Simulation summary

According to MACE-MPA-0 (machine-learned potential), Cs4SnO4 in C2/c has a formation energy from the elements of -1.6 eV atom⁻¹.